DFT (r2SCAN) gives La4 O18 Si5 W1 (space group P1, no. 1) a ρ of 4.82 g/cm³ and an atomization energy per atom of 6.67 eV/atom. DFT (r2SCAN) predicts that Mg1 Mo1 N2 (space group P6_3/mmc, no. 194) has a ρ of 6.38 g/cm³, a decomposition energy (negative if stable) of -217 meV/atom and an atomization energy per atom of 5.30 eV/atom. r2SCAN+rVV10 predicts that C2 Mo1 Ti1 (space group R-3m, no. 166) has a ρ of 6.89 g/cm³, a decomposition energy (negative if stable) of 110 meV/atom, an atomization energy per atom of 7.13 eV/atom and a density of states at the Fermi energy of 0.31 per eV per atom. r2SCAN+rVV10 predicts that YNbSi (space group P4/nmm) has a ρ of 5.61 g/cm³, a decomposition energy (negative if stable) of -32 meV/atom, an atomization energy per atom of 6.04 eV/atom and a density of states at the Fermi energy of 0.35 per eV per atom.